Computed values

According to PBEsol, Au8Sb (space group I4/mmm) (remark: without LO-TO splitting) has a top zone-centre optical mode of 122 cm-1.
At the r²SCAN level, Ta7Si (space group I4/mmm) shows an average DOS within approximately ±0.4 eV of the Fermi level of 0.895 states/eV per atom.
According to r²SCAN, a neutral Ga-on-Pt antisite (next to 3 Ca, 2 Ga and 4 Sn) in Ca2Pt2GaSn3 (space group Cm) (32-atom cell) has an average DOS within approximately ±0.4 eV of the Fermi level of 0.298 states/eV per atom.
According to PBEsol, KCaBiI6 (space group P312) has a softest optical mode frequency at q = 0 (negative if unstable) of 13.19 cm-1.
At the r²SCAN level, a Sb-on-Ge substitution in antiperovskite Sr3GeO (space group Pnma) (12.5% Sb-doped) shows a calculated largest eigenvalue gap in the neighborhood of the Fermi level of 0.529 eV and a calculated gap between the highest occupied and lowest unoccupied levels of 0.000 eV.
At the PBEsol level, LiCd2GaTe4 (space group I-42m) shows a ΔH_f of -0.5 eV per atom.
According to PBEsol, Cs2KMoBr3Cl3 (space group Fmm2) (remark: doubtful) has a m_e* of 1.62 m_0.
According to HSE06, a neutral Pt-site vacancy in PtPdCu6 (space group P4/mmm) (supercell of 32 atoms) has an average DOS within approximately ±0.4 eV of the Fermi level of 0.245 states/eV per atom.
At the PBEsol level, the (10-10) Sc3RhGa3Si2 surface (space group P-62m) (17.0 Å thick film) shows a specific surface energy of 1.5 J m⁻².
According to revTPSS, a Cl-on-N substitution (site 1 of 2) in Hf4CN2 (space group I-4m2) (on 1 of 10 sublattice sites) has an average DOS within approximately ±0.4 eV of the Fermi level of 0.466 states/eV per atom.
At the PET-OMat-S (machine-learned potential) level, a neutral Sb vacancy (site 2 of 3) in Ga3AlAsSb3 (space group P1) (32-atom cell, from the pure elements) shows an energy of formation of 2.6 eV.
At the PBEsol level, the (001) Pt2Ag5 surface (space group C2/m) (12.4 Å thick film) shows an average DOS within approximately ±0.2 eV of the Fermi level of 0.384 states/eV per atom.
At the PBEsol level, MnRu3In4Sn4 (space group P4) shows a density of 9.084 g/cc, an average nearest-neighbor distance ⟨d_NN⟩ of 2.729 Å, an a-axis lattice constant of 6.436 Å, a lattice constant c of 5.702 Å, an average distance between Ru and its 10 nearest neighbours of 2.777 Å and an average distance between Mn and its 10 nearest neighbours of 2.796 Å.
According to LDA, the (010) surface of InAl3AsSb3 (space group Cm) (6.5 Å film) has an electron affinity of 4.9 eV.
According to PET-OMat-S (machine-learned potential), Ta4MnNb5Ni2 (space group C2/m) has an atomic volume of 17 A^3/atom.
At the PET-OMat-S (machine-learned potential) level, Ti3Nb2Al2 (space group R-3m) shows a G_VRH of 49.96 GPa, an isotropic Young's modulus in the Voigt–Reuss–Hill (VRH) scheme of 131.9 GPa, a stiffness matrix element C11 of 196.6 GPa, a stiffness matrix element C12 of 100.8 GPa, a stiffness matrix element C13 of 69.61 GPa and a stiffness matrix element C33 of 223.9 GPa.